First-principles data

We ran HSE06 hybrid DFT on a substitutional Al impurity at the B site complexed with a substitutional C impurity at the B site in hexagonal boron nitride (at the measured lattice, charge 0, spin 1/2, about C1 symmetry, nucleus: N with 1 C at 1.40 Å and 2 B at 1.43 to 1.46 Å, 1.4 Å from the atom with the most spin) and found that its ¹⁴N Fermi contact hyperfine constant is -2.24 MHz, its ¹⁴N dipolar HFCC A_dip (A∥ = A_iso + 2A_dip) is 1.57 MHz, its ¹⁴N NQCC is 2.06 MHz, its asymmetry parameter η is 0.27, its atomic spin population (Voronoi partitioning) is 0.031 electrons and its s-orbital spin population in the atom's PAW sphere is -0.001 electrons.
We ran PBEsol on HSE06 geometries on a substitutional Re impurity at the Ga site in wurtzite gallium nitride (charge +2, spin 1, about C3v symmetry, nucleus: N with 1 Re at 1.94 Å and 3 Ga at 2.03 Å, 1.94 Å from the atom with the most spin) and found that its ¹⁴N Fermi contact hyperfine constant is -1.05 MHz, its ¹⁴N dipolar HFCC A_dip (A∥ = A_iso + 2A_dip) is -1.48 MHz, its ¹⁴N NQCC is 0.38 MHz and its atomic spin population (Voronoi partitioning) is 0.122 electrons.
When Re on Al's site in wurtzite AlN (space group P63mc) (charge -1, spin 5/2, about C3v symmetry, nucleus: N with 4 Al at 1.89 to 1.90 Å, 3.26 Å from the atom with the most spin) is calculated with PBEsol on HSE06 geometries, the ¹⁴N Fermi contact hyperfine constant is 1.79 MHz, the ¹⁴N dipolar HFCC A_dip (A∥ = A_iso + 2A_dip) is 0.28 MHz, the ¹⁴N NQCC is -0.08 MHz and the atomic spin population (Voronoi partitioning) is 0.028 electrons.
When a substitutional Sc impurity at the Si site in beta-silicon nitride (charge 0, spin 1/2, about Cs symmetry, nucleus: N with 2 Si at 1.74 Å and 1 Sc at 2.06 Å, with the most spin) is calculated with DD-PBE0 on HSE06 geometries, the ¹⁴N Fermi contact hyperfine constant is 21.6 MHz, the ¹⁴N dipolar HFCC A_dip (A∥ = A_iso + 2A_dip) is 33.6 MHz, the ¹⁴N NQCC is 4.64 MHz and the atomic spin population (Voronoi partitioning) is 0.685 electrons.
We ran r²SCAN on HSE06 geometries on a substitutional Ge impurity at the Al site complexed with a substitutional N impurity at the O site in α-alumina (space group R-3c) (charge +1, spin 1/2, about C1 symmetry, nucleus: N with 1 Ge at 1.85 Å and 3 Al at 1.92 to 2.10 Å, part of the defect and with the most spin) (remark: in a test radical the isotropic part was over 25% off the all-electron value) and found that its ¹⁴N Fermi contact hyperfine constant is 47.0 MHz and its ¹⁴N dipolar HFCC A_dip (A∥ = A_iso + 2A_dip) is 38.4 MHz.